{"compound": "wurtzite gallium nitride", "system": "gold at the gallium position (Au_Ga), charge -1, spin 1/2, about C3v symmetry, nucleus: N with 3 Ga at 1.88 to 1.90 Å and 1 Au at 2.22 Å, 2.22 Å from the atom with the most spin, mean of 3 alike", "method": "HSE06 hybrid DFT", "¹⁴N Fermi contact hyperfine constant [MHz]": 3.41, "¹⁴N anisotropic hyperfine constant b (A∥ = a + 2b) [MHz]": 3.17, "¹⁴N quadrupole coupling constant e²qQ/h [MHz]": 0.59, "asymmetry parameter η": 0.53, "atomic spin population (Voronoi partitioning) [electrons]": 0.058, "local s-channel spin population (PAW-sphere projection) [electrons]": 0.002}
{"compound": "wurtzite AlN", "space_group": "P63mc", "system": "Tc on Al's site, charge -2, spin 2, about Cs symmetry, nucleus: N with 3 Al at 1.81 to 1.82 Å and 1 Tc at 2.28 Å, 2.28 Å from the atom with the most spin, mean of 2 alike", "method": "PBEsol on HSE06 geometries", "¹⁴N Fermi contact hyperfine constant [MHz]": 3.51, "¹⁴N anisotropic hyperfine constant b (A∥ = a + 2b) [MHz]": -0.50, "¹⁴N quadrupole coupling constant e²qQ/h [MHz]": -0.60, "atomic spin population (Voronoi partitioning) [electrons]": 0.128}